With r2SCAN meta-GGA, we obtain for Fe₃Ge₂(112̄0) [P6̄m2, hexagonal] (5.9 Å film) (remark: doubtful: it includes the strain energy of another functional's geometry) an E_surf of 1.6 J/m^2.
Calculations on AgAu₇Zn₈ [Pm3̄m, cubic] with MACE-MPA-0 (machine-learned potential) yield an E_form of -0.2 eV atom⁻¹.